First-principles data

According to transition-state theory on r2SCAN+rVV10, the reaction Hf(OtBu)4 → Hf(OtBu)3* + OtBu* (Hf(OtBu)4 = tetrakis(tert-butoxo)hafnium) at a full inhibitor layer of ethanol (bound by EtOH → C2H5O* + ½ H2; 5.7 per nm²) on bare Ru(0001) (1.57 nm² cell, gas at 10 Pa) (remark: not checked against measurements; from a constrained structure, not a true saddle; the inhibitors move aside, over an unknown barrier; with estimated vibrations) has a lg(A/s⁻¹) for the forward reaction of the adsorbed reactant, T = 250 °C of 11.8 and a base-10 logarithm of the unimolecular rate constant from the adsorbed state in s⁻¹ at 250 °C of -21.2. According to DFT (r2SCAN), a Ga atom (neighbours O at 1.83, 1.85 and 1.87 Å; nearest metal Ga at 2.71 Å; 1.9 Å from the defect) with the most spin in its sphere at an O vacancy (charge +1; the missing O was bonded to 3 Ga; nearest metals Ga at 1.5 Å, Ga at 1.9 Å, Ga at 2.1 Å, Ga at 3.2 Å and Ga at 3.5 Å) in amorphous In-Ga oxide (In:Ga = 1:5) (remark: not checked against measurements; a learned potential made the glass; this method's Ga and In couplings were 30 to 70% too small in two measured radicals; the isotropic part lacks core polarization; this form is never the stable one in HSE06) has a Ga-69 isotropic HFCC of 2136 MHz, a ⁶⁹Ga principal hyperfine coupling (smallest in magnitude) of 2057 MHz, a principal value of A(⁶⁹Ga) with the second-largest magnitude of 2059 MHz and a ⁶⁹Ga hyperfine coupling Azz (largest-magnitude principal value) of 2292 MHz. According to DD-r2SCAN, oxygen-site nitrogen in m-HfO₂ (on O bonded to 3 Hf at 2.08 Å on average, magnetization 0 μB per cell at charge +1 and 1 μB per cell at charge 0) (remark: one charge is never the lowest (negative U); a lower electronic state was found; one vibration describes it poorly; the carrier changes its orbital on the way; from an extrapolated curve; such barriers missed their lab check, and real ones can be far lower) has a ΔEb for electron capture, q = +1 (classical, from potential energy curves along the configuration coordinate) of 0.00 eV. According to r2SCAN on r2SCAN+rVV10 geometries, an isolated slab with 6 metal-atom layers built from bulk non-polar Pbcn Hf₀.₅Zr₀.₅O₂ in the (100) orientation (orientation given for a 4.9 Å × 5.7 Å × 5.2 Å cell, alternating hafnium and zirconium planes, biaxial strain ε = -3%, bare surfaces) (remark: not checked against measurements; the film left that phase as it relaxed, and what it became depends on the search) has a surface excess energy per unit area, averaged over both sides and referenced to the equally strained crystal of 1.462 J/m², a total energy referenced to the zero-strain bulk monoclinic phase (space group P21/c) of 570.9 meV per cation and a magnitude of the vacuum-level step across the film of 0.00 eV. At the transition-state theory on rev-vdW-DF2//r2SCAN+rVV10 level, the reaction MoCl5 → MoCl4* + Cl* at a full inhibitor layer of benzenethiol (bound by PhSH → C6H5* + S* + ½ H2; 2.0 per nm²), less one molecule per cell, on bare W(110) (1.48 nm² cell, gas at 10 Pa) (remark: not checked against measurements; from a constrained structure, not a true saddle; with estimated vibrations) shows a log10 of the net rate per site in s⁻¹ at 250 °C, ignoring competing reactions of 4.1, a log10 of the net rate per site in s⁻¹ at 400 °C, ignoring competing reactions of 4.1 and a log10 of the net rate per site in s⁻¹ at 550 °C, ignoring competing reactions of 4.0. At the DFT (PBEsol) level, Cl solute at the Σ7(321)[1̄11] STGB of fcc Cu (0.96 nm² per solute atom) (remark: the same calculation in r2SCAN missed its lab check) shows an energy change on moving the solute from a substitutional site in bulk Cu to the most stable segregation site of -0.93 eV. According to HSE06 on r2SCAN geometries, As-doped 4H-SiC (P6₃mc, 1.56% of C sites substituted, 7.6×10²⁰ cm⁻³) (ordered neutral h-site dopants, 4 Si neighbors, undoped-host lattice (r2SCAN), site sym. 3m, w/o SOC) (remark: this method missed its lab check; another form is close in energy, and other methods may prefer it) has a calculated band gap change of the undoped host at the same electron concentration in a jellium background of -0.026 eV, an optical mass m_opt with the donors replaced by host atoms and jellium at the same free-electron count of 0.408 m_e and an unscreened free-carrier plasma energy of the undoped crystal with as many electrons and a uniform neutralising background of 1.60 eV. According to HSE06 on r2SCAN geometries, a Zn atom (bonded to 4 O at 1.91 to 2.06 Å) in amorphous In-Zn mixed oxide with a molar In-to-Zn ratio of 1:1 (defect-free, melt-quenched sample 3) (remark: such values missed their lab check; a learned potential made the glass) has an electric quadrupole interaction constant C_Q(⁶⁷Zn) of -18.3 MHz. At the RPBE level, a single Na adatom on Co(0001) (remark: the same calculation in r2SCAN+rVV10 missed its lab check on metal adatoms) shows an adatom adsorption energy, E_ads = E(slab+atom) − E(slab) − E(atom) of -1.906 eV. According to r2SCAN with spin–orbit coupling + Boltzmann transport with a constant relaxation time, K₂SrIn₇ (space group Cmcm) (r2SCAN-optimized geometry with lattice parameters a < b < c) (remark: the same calculation in r2SCAN missed its lab check on Hall coefficients for a constant mean free path) has a normal Hall coefficient at 295 K (low field along a, negative for n-type conduction) of -5.79 ×10⁻¹⁰ m³/C, a weak-field ordinary Hall coefficient at 295 K with the magnetic field along the b axis of 17.4 ×10⁻¹⁰ m³/C, an initial slope dρ_H/dB of the ordinary Hall resistivity at 295 K for B ∥ c (negative if electron-like) of 13.2 ×10⁻¹⁰ m³/C and a direction-averaged ordinary low-field Hall coefficient RH at 295 K (negative for electrons) of 8.27 ×10⁻¹⁰ m³/C. According to r2SCAN + T-matrix and Boltzmann transport, oxygen-site silicon in alpha-Al₂O₃ (q = +4, Si relaxed into a vacancy–Si_i-like complex, phonon–electron scattering omitted, n_def = 1 × 10^20 cm^-3) (remark: this method missed its lab check on dopants that give free carriers; the defect's scattering is probably a little low) has an average inverse relaxation time for phonon-defect scattering at 2 THz (force-constant change ΔK only) of 3.4 ns⁻¹, an average inverse relaxation time for phonon-defect scattering at 3 THz (force-constant change ΔK only) of 19 ns⁻¹, an average inverse relaxation time for phonon-defect scattering at 4 THz (force-constant change ΔK only) of 120 ns⁻¹, an average inverse relaxation time for phonon-defect scattering at 6 THz (force-constant change ΔK only) of 340 ns⁻¹, an average inverse relaxation time for phonon-defect scattering at 8 THz (force-constant change ΔK only) of 300 ns⁻¹ and an average inverse relaxation time for phonon-defect scattering at 12 THz (force-constant change ΔK only) of 290 ns⁻¹. At the HISS level, a regular Al–O bond near the a-Al₂O₃/bixbyite In₂O₃(001) interface (2.0 Å into the amorphous Al2O3 from interface 2, total charge 0, reaction: Al-O + H2 → Al-H + H-O) (remark: one path at one site in one model; may include a change elsewhere in the stack; not checked against measurements) shows an energy of the initial state with respect to the neutral site plus free H₂ of 1.91 eV, a transition-state energy relative to the isolated neutral site and gas-phase H₂ of 2.37 eV and a ΔEFS vs. neutral site + H₂(g) of 1.68 eV. According to ωB97M-V//ωB97X-D3(BJ), gaseous Pd(CO)2 (name: dicarbonylpalladium) (remark: not checked against measurements) has a vertical IE of 8.41 eV, an IP_ad of 8.20 eV, a vertical EA of 0.21 eV, an adiabatic electron affinity Eea of 0.35 eV and a negative-ion vertical detachment energy of 0.52 eV. At the BEEF-vdW on rescaled rev-vdW-DF2 geometries level, Ge in place of one Al atom 5.5 Å below the Al-terminated γ-TiAl(110) surface (indices of the four-atom cell) (remark: the same calculation in rev-vdW-DF2 missed its lab check on pure metals) shows a formation energy of substitutional Ge on the Al site (referenced to the elemental solids) of -0.14 eV. At the HISS level, nickel at an interstitial site in ZB GaAs (net spin moment: 1 μB for charge +1, 0 μB for charge 0, metastable defect configuration for charge 0) (remark: this method missed its lab check) shows a (+/0) donor level above the valence band of 1.00 eV and a (+/0) donor level below the conduction band of 0.72 eV. According to DFT (r2SCAN), a vacancy in C (space group Fd3̄m) (net spin moment: 2 μB for charge 0, 3 μB for charge -1, metastable defect configuration for charge 0) has a mass-weighted lattice relaxation ΔQ between the 0 and -1 charge states of 0.38 amu^½ Å and a maximum ionic displacement between the 0 and -1 charge states of 0.04 angstrom. According to r2SCAN+rVV10, the reaction RuCpEt(CO)2 → Ru(C5H5)Et(CO)* + CO (RuCpEt(CO)2 = dicarbonyl(cyclopentadienyl)(ethyl)ruthenium) on AlN(0001) with 0.75 ML NH₂ + 0.25 ML NH₃ on the surface Al atoms (surface cell area 1.00 nm²) (remark: the polar slab has an unscreened field) has a Bader charge of the reacting N atom at the transition state of -1.53 e, a Bader charge of the reacting Ru atom at the transition state of 0.79 e and a Bader charge of the reacting C atom at the transition state of 1.14 e. According to r2SCAN with spin–orbit coupling + Boltzmann transport with a constant mean free path, SrMgPt (space group Pnma) (r2SCAN structure, axes b < a < c) (remark: not checked against measurements) has a transverse orbital magnetoresistance ratio averaged over three axes for field times mean free path of 100 T nm of 3.3 %, a transverse orbital magnetoresistance ratio averaged over three axes for field times mean free path of 1000 T nm of 71 %, a longitudinal Lorentz-force magnetoresistance Δρ/ρ0 (three-axis mean, B × mean free path = 100 T nm) of 0.62 % and a longitudinal Lorentz-force magnetoresistance Δρ/ρ0 (three-axis mean, B × mean free path = 1000 T nm) of 10 %. According to harmonic transition-state theory on rev-vdW-DF2, the decomposition of surface-bound BCl₂ to surface-bound BCl and chlorine adatom on Rh(211) (remark: this method missed its lab check on barriers) has a log10 of the forward rate constant in s⁻¹ at 200 °C of 12.6, a log10 of the forward rate constant in s⁻¹ at 300 °C of 12.6, a log10 of the forward rate constant in s⁻¹ at 400 °C of 12.6 and a log10 of the reverse rate constant in s⁻¹ at 300 °C, per site at unit coverages of 1.6. According to LAK on r2SCAN geometries, an O atom (bonded to 3 In; 3.81 Å from the defect) (the higher in coupling of 2 such) at interstitial H (charge -1; as a hydroxyl; nearest metals In at 2.6 Å, In at 2.7 Å, In at 2.8 Å, In at 2.8 Å and In at 3.1 Å) in amorphous In₂O₃ (remark: such values missed their lab check; a learned potential made the glass; it may ionize in a larger cell; metals trap two of the electrons, and in HSE06 such forms are almost never as stable as charge +1; includes a lasting rearrangement of the glass) has a ¹⁷O quadrupole coupling constant (C_Q) of 4.34 MHz. According to HSE06 on r2SCAN geometries, an H atom (neighbours Ga at 1.55 Å (which has 3 O); nearest O at 2.70 and 2.71 Å) at an O vacancy holding one H (charge -1; as H on metal; the missing O was bonded to 3 In and 1 Ga; nearest metals Ga at 2.3 Å, In at 2.3 Å, In at 2.4 Å, In at 2.5 Å and Zn at 3.1 Å) in amorphous In-Ga-Zn oxide (In:Ga:Zn = 1:2:1) (remark: such values missed their lab check, which had only other elements; a learned potential made the glass; it may ionize in a larger cell; metals trap two of the electrons, and in HSE06 such forms are almost never as stable as charge +1; includes a lasting rearrangement of the glass) has a ²H QCC (C_Q) of 0.083 MHz and a quadrupolar asymmetry of 0.06. According to HSE06 at r2SCAN's lattice, the vacancy-phosphorus pair (V_Si–P_Si) in 4H-SiC (4H structure, net charge 0, Cs-symmetric geometry) (remark: the ground state's spin is unsure) has a mean separation of the defect's phosphorus atom from 2 neighbouring carbon atoms of 1.789 angstrom. According to DFT (r2SCAN), RuAl (space group Pm3̄m) ([100] tensile deformation with full transverse and shear relaxation) has a length of the most stretched Ru–Ru bond at 0% tensile strain of 2.981 angstrom, a length of the most stretched Ru–Ru bond at 1% tensile strain of 3.011 angstrom, a length of the most stretched Ru–Ru bond at 2.5% tensile strain of 3.055 angstrom, a length of the most stretched Ru–Ru bond at 5% tensile strain of 3.130 angstrom, a length of the most stretched Ru–Ru bond at 7.5% tensile strain of 3.205 angstrom and a length of the most stretched Ru–Ru bond at 10% tensile strain of 3.279 angstrom. At the rev-vdW-DF2 level, the reaction Ir(EtCp)(cod)* → Ir(cyclo[C(CHCH3)CHCHCHCH])(cod)* + H* on Ir(111) precovered with 5.0 O per nm² (1.61 nm² cell, cod: 1,5-cyclooctadiene) shows a r(C···H) of the scissile bond in the transition structure of 1.82 angstrom, a magnitude of the imaginary frequency at the transition state in the rigid-slab approximation of 259 cm-1, a Bader charge on the adsorbate in the transition state (net) of 0.42 e and a ΔZPE‡ (forward) of -0.20 eV. According to rev-vdW-DF2, SiH3Cl adsorbed on Si/Ti-terminated Ti5Si3(0001) (remark: the program warned about an electronic state) has a nearest-neighbour Si_ads–Ti_surf distance of 2.53 angstrom, a nearest-neighbour H_ads–Ti_surf distance of 1.84 angstrom, a nearest-neighbour Cl_ads–Ti_surf distance of 2.42 angstrom, a longest Si-H bond length in the adsorbate of 1.66 angstrom and an internal Si-Cl bond length of the adsorbate of 2.37 angstrom. According to optB88-vdW//r2SCAN+rVV10, bis(cyclopentadienyl)dihydridomolybdenum adsorbed on a full inhibitor layer of acetylacetone (enol) (bound by Hacac → C5H7O2* + ½ H2; 3.3 per nm²) on clean Mo(110) surface (surface cell area 1.54 nm²) (remark: not checked against measurements) has a molecular ΔE_ads (negative for binding) of -0.73 eV. At the ωB97M-V//ωB97X-D3(BJ) level, the gas-phase ion-pair formation e⁻ + NO → N⁺ + O⁻ + e⁻ (remark: not checked against measurements) shows a thermodynamic threshold energy at 0 K of 19.62 eV. At the HSE06 ΔSCF level, a Si atom (bonded to 3 C at 1.88 to 1.97 Å and 1 Si at 2.44 Å; 1.9 Å from the defect's centre; 2.4 Å into the 4H-SiC from the interface) at a C vacancy (charge -2; 3.8 Å into the 4H-SiC from the interface) in a stack of SiO₂ on (112̄0) 4H-SiC (remark: atoms' shifts narrowly missed their lab check; one small model of the interface; the frozen core made Si's shifts 12% too large in test molecules) shows a Si 2p core-level shift relative to the mean binding energy inside defect-free 4H-SiC of -1.83 eV. According to DFT (r2SCAN), a Ge dangling bond (backed by two Si and one Ge) with added H near the interface of SiO2 on relaxed Si0.5Ge0.5(001) (0.5 Å deep in Si₀.₅Ge₀.₅, measured from interface 2) (remark: one site in one model; this method missed its lab check) has a r(Ge-H) at charge 0 of 1.527 angstrom, a harmonic Ge-H stretch frequency at charge 0 of 2126 cm-1, an anharmonic Ge–H stretching frequency, charge state 0 of 2063 cm-1, a harmonic Ge–D stretching frequency, charge state 0 of 1514 cm-1 and an anharmonic Ge-D stretch wavenumber at charge state 0 of 1482 cm-1. According to transition-state theory on r2SCAN+rVV10, the reaction N-H* + Ru(PhEt)(Et-chd) → N-Ru(Et-chd)(PhEt·H)* (Ru(PhEt)(Et-chd) = (1-ethyl-1,4-cyclohexadiene)(ethylbenzene)ruthenium) at a full inhibitor layer of acetic acid (bound by AcOH + NH2* → C2H3O2* + NH3; 4.3 per nm²), less one molecule per cell, on a-Si₃N₄ with 4.3 NH₂/nm² and 4.3 NH/nm² (A = 1.16 nm², P = 10 Pa) (remark: not checked against measurements; a spectator ligand has slipped on or left its metal; an unconfirmed saddle; crowded by its periodic images; its edge-sharing tetrahedra may be unusually reactive; one patch of a glass that a learned potential made; the product can fall back, so it assumes a further step that takes 1 s; the slab has a lower form; with estimated vibrations) has a log10 of the net rate per site in s⁻¹ at 150 °C, ignoring competing reactions of -26.0, a log10 of the net rate per site in s⁻¹ at 250 °C, ignoring competing reactions of -24.0 and a log10 of the net rate per site in s⁻¹ at 350 °C, ignoring competing reactions of -22.7. At the PBEsol ΔSCF on HSE06 geometries level, an O atom (bonded to 1 Si at 1.67 Å and 2 Hf at 2.12 to 2.32 Å; 3.0 Å from the defect's centre; 0.5 Å into the monoclinic HfO2 from the interface) at an O vacancy (charge 0; 1.8 Å into the monoclinic HfO2 from the interface) in a stack of m-HfO₂(001) on a-SiO₂ (remark: atoms' shifts narrowly missed their lab check; one small model of the interface) shows an O 1s CLS vs. the same atom with the defect absent of -0.04 eV, an initial-state term of ΔEB(O 1s) relative to the same atom in the defect-free model of 0.03 eV and a screening part of the defect-induced O 1s core-level shift (same atom, with vs. without the defect) of -0.07 eV. At the ωB97M-V/SMD//B3LYP-D4 with no outer waters level, the aqueous conversion of [CuF(OH)(H2O)3] (square pyramidal, doublet) to [CuF(OH)(H2O)2] (square planar, doublet) (H₂O(l) used to balance the equation) (remark: not checked against measurements) shows a standard Gibbs free energy change at 25 °C of 0.0 kJ/mol.